PBEsol predicts that the Ga₂In₂N₃As(010) surface in Cm (8.5 Å thick film) has a surface energy of 0.58 J/m².